Simulation summary

compound & theory & result \\
\hline
a Σ27(552) grain boundary in Mo & PET-MAD (a learned potential) & GB energy 1.98 J m⁻²; excess volume 0.240 Å \\
atomic oxygen on the Ir(111) surface & HSE06 (our DFT code, free layers: 2, k points: 12, layers: 4) & adsorption energy of oxygen at a coverage of 1/4 ML -1.63 eV; work function at 1/4 ML relative to the clean surface 0.31 eV \\
O/Li(1 ML)/Au(111) & PET-MAD (a learned potential) & adsorption energy of oxygen at a coverage of 1/4 ML -4.64 eV; differential O adsorption energy from 1/4 to 1/2 ML -2.98 eV; differential O adsorption energy from 1/2 to 1 ML -1.82 eV; out-of-plane O vibration frequency at 1/4 monolayer 331 cm^-1 \\
O$_{ads}$ on Ir(111) covered with one monolayer of Pt and then dosed with 1000 L of O$_{2}$ at 700 K & PET-MAD (a learned potential) & differential O adsorption energy at the final coverage -1.74 eV; mean ΔE$_{ads}$ per adsorbed O atom -1.69 eV \\
substitutional antimony impurity at the amorphous-Ti$_{0.50}$Si$_{0.50}$-on-Si contact (sample 19, atomic plane 1, Si site 2, first shell of 2 Ti and 4 Si) & PET-MAD (a learned potential, unrelaxed) & dopant segregation energy referenced to the bulk -0.239 eV \\
Cu Σ17(410) GB (configuration 2) with a monovacancy at the loose site & LDA (CP2K, on a learned potential's structure) & RA product 0.1251 fΩ m² \\
Cu Σ3(111) GB + S (interstitial, site 3) & r2SCAN (our DFT code, relaxing) & mean segregation energy ΔE$_{seg}$ per point defect 0.37 eV; GB energy 1.09 J m⁻²; excess volume 2.61 Å; RA product 1.449 fΩ m² \\
O/Nb(110) system at an applied strain of +7.5% & r2SCAN (VASP) & adsorption energy of oxygen at a coverage of 1/4 ML -5.60 eV; work function at 1/4 ML relative to the clean surface -0.26 eV \\
boron dopant occupying germanium site 3, surrounded by 4 Ti and 3 Si, in the film of an a-Ti$_{0.50}$(Si,Ge)0.50-on-Si$_{0.5}$Ge$_{0.5}$ contact (wide sample 3) & a tunnelling model on HSE06 + spin-orbit coupling & log10 of the specific contact resistivity in Ω·cm² -8.71 \\
Ga in a void of the film (site 1, with 4 Ge and 1 Si as neighbours) at a contact of amorphous Ti0.33(Si,Ge)0.67 on Si0.5Ge0.5, sample 1 & a tunnelling model on r2SCAN (VASP, relaxed) & log10 of the specific contact resistivity in Ω·cm² -9.16 \\
Ru (20-23) GB with O at interstitial sites 1 and 3 as well as the large-volume substitutional site & LDA (VASP, on a learned potential's structure, mesh ang: 40) & mean segregation energy ΔE$_{seg}$ per point defect -1.81 eV; GB energy -0.94 J m⁻² \\
N hopping along Ge(for Si⁰)-Si²⁺-S(for O) at a Si(001)/SiO2 interface, model A (entry 19: Si-Si 2.35 Å, Si-O-Si 139°) & PET-MAD (a learned potential) & formation energy with respect to the atom in crystalline silicon -1.01 eV; hopping barrier 2.84 eV \\
O/Pd(111) system at an applied strain of -4% & r2SCAN (our DFT code, free layers: 2, layers: 4) & adsorption energy of oxygen at a coverage of 1/4 ML -1.07 eV; differential O adsorption energy from 1/4 to 1/2 ML -0.449 eV; differential O adsorption energy from 1/2 to 1 ML 1.27 eV; work function at 1/4 ML relative to the clean surface 0.56 eV; out-of-plane O vibration frequency at 1/4 monolayer 489 cm^-1 \\
C-doped Ru (10-13) GB (interstitial site 1) & PET-MAD (a learned potential) & mean segregation energy ΔE$_{seg}$ per point defect -0.978 eV; GB energy -0.0805 J m⁻²; excess volume 0.264 Å \\
insertion reaction of AlF with the H$_{3}$Ge–NHSiH$_{3}$ σ bond & OrbMol (a learned potential, on PBE0 structures) & binding energy of the pre-reaction complex 24.35 kJ mol⁻¹; barrier to insertion 55.57 kJ mol⁻¹; E(products) − E(reactants) -161.60 kJ mol⁻¹ \\
the insertion of AlCl into H3Si-SnH3 & HSE06 (PySCF) & barrier to insertion 69.57 kJ mol⁻¹; E(products) − E(reactants) -83.37 kJ mol⁻¹; singlet–triplet separation of the inserting reagent 269.79 kJ mol⁻¹ \\
substitutional Sb on Si site 1 (2 Ge and 2 Si neighbours) in plane 2 of the a-Ti$_{0.50}$(Si,Ge)0.50/Si$_{0.5}$Ge$_{0.5}$ contact (wide sample 5) & r2SCAN (VASP, relaxed) & dopant segregation energy referenced to the bulk -0.804 eV; change in electron Schottky barrier height -0.113 eV; dopant-induced volume change 7.86 Å^3 \\
C hopping along NH(for O)-Si⁴⁺-O at a Si(001)/SiO2 interface, model A (around 4: Si-O-Si 126° and 162°) at +4.8% strain & HSE06 & E$_{final}$ − E$_{initial}$ for the jump 1.63 eV; hopping barrier 3.36 eV \\
Si hopping along Si²⁺-O-Ge(for Si³⁺) at a Si(001)/SiO2 interface, model A (across 20: Si-O-Si 147°) & PET-MAD (a learned potential) & formation energy with respect to the atom in crystalline silicon 3.06 eV; E$_{final}$ − E$_{initial}$ for the jump -2.01 eV \\
Σ5(210) Cu grain boundary with C at interstitial sites 1 and 2 & r2SCAN (our DFT code, relaxing) & mean segregation energy ΔE$_{seg}$ per point defect -1.36 eV; GB energy -2.05 J m⁻²; excess volume 1.18 Å \\
In for Ge in plane 3 (site 2, with 3 Ge and 1 Si as neighbours) at a contact of amorphous Ni0.50(Si,Ge)0.50 on Si0.5Ge0.5, sample 3 & r2SCAN (VASP, relaxed, spin orbit: False) & dopant segregation energy referenced to the bulk -0.268 eV; change in electron Schottky barrier height 0.171 eV; dopant-induced volume change 3.58 Å^3 \\
O/Re(1 ML)/W(110) & the mean of r2SCAN and BEEF-vdW & adsorption energy of oxygen at a coverage of 1/4 ML -3.44 eV; differential O adsorption energy from 1/4 to 1/2 ML -3.18 eV; differential O adsorption energy from 1/2 to 1 ML -2.67 eV; work function at 1/4 ML relative to the clean surface 0.23 eV; out-of-plane O vibration frequency at 1/4 monolayer 497 cm^-1; ΔE for exchanging the top two layers in the presence of oxygen -0.12 eV atom⁻¹ \\
O2 on Zr(0001), with oxygen at 3/8 ML, away from the pair & PET-MAD (a learned potential) & O$_{2}$ dissociation barrier height 0.00 eV; dissociative ΔE$_{ads}$ of O$_{2}$ -13.6 eV \\
insertion reaction of SiCl(SiH$_{3}$) with the H$_{3}$Si–SnH$_{3}$ σ bond & OrbMol (a learned potential, on PBE0 structures) & barrier to insertion 20.75 kJ mol⁻¹; E(products) − E(reactants) -192.85 kJ mol⁻¹; singlet–triplet separation of the inserting reagent 107.79 kJ mol⁻¹ \\